Calculated properties

We ran SevenNet-l3i5 (machine-learned potential) on the europium zinc aluminum phosphide EuZnAlP₂ in No. 8 (remark: doubtful: it relaxed to a cell whose proportions differ from the given one's by over 8%) and found that its energy difference ΔE with respect to the P21/m ordered configuration is 6.639 meV atom⁻¹.